| compound | symmetry | system | theory | remark | result |
|---|---|---|---|---|---|
| MoSSe | Pm | - | PBE+D3(BJ) | - | lattice constant a 5.555 Å; lattice constant b 3.211 Å; lattice constant c 12.43 Å; density 6.200 g/cm³; mean distance to the nearest neighbour 2.442 Å; β of the conventional cell 90.00 ° |
| TaNbCN | P3m1 | - | optB88-vdW | - | density of states within about 0.4 eV of the Fermi level 0.382 states/eV per atom |
| SnAlInGeO6 | R3 | - | DFT-LDA | - | mean electron effective mass 0.98 electron masses |
| Pb2TiSnO6 | I4mm | F-on-O substitution (next to 1 Sn), dopant: F, 8.33% | DFT (PBE) | - | net spin moment of the cell 1 μB; largest spin moment on one atom 0.125 μB |
| ordered Sn0.125Ge0.875 | I-42m | neutral missing Ge atom (site 3 of 3), Sn-rich case, periodic cell with 32 atoms | DFT (r2SCAN) | doubtful: it includes the strain energy of another functional's geometry | formation energy 3.2 eV |
| Si3CGe2 | P3m1 | neutral Ge-on-Si antisite (next to 3 C and 1 Ge), relative to the pure elements, supercell of 24 atoms | MACE-MPA-0 (machine-learned potential) | - | formation energy 0.0 eV |
| SnSiO4 | Cmmm | - | DFT (PBE) | - | calculated band gap 2.5 eV |
| In2CTe | R3m | - | WC | doubtful | density of states within about 0.2 eV of the Fermi level 0.015 states/eV per atom |
| WTi3O8 | Cmmm | - | DFT (PBE) | doubtful | density of states within about 0.4 eV of the Fermi level 0.497 states/eV per atom; spin polarisation near the Fermi level 16.89 % |
| MoCr2Si6 | C222 | Ta-on-Mo substitution, 1 out of 4 | PET-OMat-S (machine-learned potential) | - | substitution energy 0.3 eV |
| Ba2TiVO6 | P4/mmm | - | DFT (PBE) | - | volume 13 Å³ per atom |
| Nb4FeSe8 | C2/m | two-dimensional crystal, layer count 1 | DFT-LDA | doubtful: it includes the strain energy of another functional's geometry | formation energy -0.8 eV per atom |
| GaAlO3 (11-20) | R-3 | 7.3 Å thick film | DFT (PBEsol) | - | mean distance to the nearest neighbour 1.844 Å; distance between the film's outermost nuclei 6.803 Å; shortest distance between two atoms 1.758 Å |
| ordered Sn0.75Ge0.25Sb | P-3m1 | - | PET-OMAD-S (machine-learned potential) | - | formation energy 0.1 eV per atom |
| Fe4Co (110) | I4/m | 8.9 Å thick film | DFT (PBEsol) | - | work function 4.2 eV |
| scrutinyite-type SnO2 (001) | - | 7.9 Å thick film | MACE-MPA-0 (machine-learned potential) | - | surface energy 1.4 J/m² |